DFT results

PBE0@PBE run on Sb2STe2, 2D slab finished: E_vac − E_CBM = 3.87 eV